Formula & Case & Theory & Remark & Zr 3d5/2 binding energy shift relative to the substrate peak [eV] \\
\hline
clean (-111) face of ZrO2 in the monoclinic phase & surface Zr atom (bonded to 6 O, and to C and F of the adsorbate; 1.3 Å below the adsorbate-free surface's top heavy atom) beside intact adsorbed hexafluorobutadiene, areal coverage of 0.75 per square nanometer & PBEsol ΔSCF on r2SCAN+rVV10 geometries & its lab check passed, but had no case like this; at best metastable, as a reacted form is lower; less sure for a transition metal in a compound & -0.29 \\